Computed values

BaSrZn2O4 (Pmn21); DFT (r2SCAN); Ba–neighbour distance averaged over the 7 closest atoms 2.770 Å
BaBi2S5Sr (#8); DFT (r2SCAN); Ba–neighbour distance averaged over the 7 closest atoms 3.230 Å; Sr–neighbour distance averaged over the 7 closest atoms 3.162 Å